Calculated properties

Compound, Symmetry, Case, Functional, Remark, Isotropic ¹⁷O hyperfine coupling a [MHz], Axial ¹⁷O hyperfine coupling b (A∥ = a + 2b) [MHz], Quadrupole coupling eQVzz/h of ¹⁷O [MHz], Net spin on the atom (in its Voronoi cell) [electrons]
monoclinic HfO₂, P2₁/c, "Sc_Hf, charge +1, spin 1, about C1 symmetry, nucleus: O with 3 Hf at 2.05 to 2.20 Å, 4.03 Å from the atom with the most spin", DD-PBE0 on HSE06 geometries, "a lower, rearranged state exists", -9.22, -8.96, -2.21, 0.105